Benchmark for ZnBr2 (R-3m)

Lattice constant a: measured: 3.92 Å (CdCl2 type); 3.93 Å (C19) | calculated: r2SCAN+D3(BJ) 3.731 Å
Cohesive energy: measured: 162.6 kcal/mol, or 2.35 eV per atom (CdCl2 type) | calculated: r2SCAN+rVV10 2.52 eV/atom